DFT results

crystal, system, functional, remark, transition level above valence band of Al0.25Ga0.75N (+1/-1) [eV], transition level below conduction band of Al0.25Ga0.75N (+1/-1) [eV], transition level above valence band of amorphous Si3N4 (+1/-1) [eV], transition level below conduction band of amorphous Si3N4 (+1/-1) [eV]
an N vacancy near the interface of Si3N4 on the polar faces of Al0.25Ga0.75N, "1.5 Å into the amorphous Si3N4 from interface 1, the metal face, (0001), of Al0.25Ga0.75N against Si3N4, at a site bonded to 1 Ga + 2 Si", HSE, one site in one model; the defect moves or rebonds away from this site; not converged with the cell's size; this method missed its lab check, 2.48, 1.24, 1.80, 2.64